Calculations on CH2CHCH2 adsorbed on Ni-terminated δ-Ni2Si(100) (axes b < a < c) precovered with 1.9 Cl per nm² (1.05 nm² cell) with rev-vdW-DF2 yield a shortest bond from adsorbate C to surface Ni of 2.05 Å, a longest C-H bond length within the adsorbate of 1.10 Å and a longest C-C bond length within the adsorbate of 1.45 Å.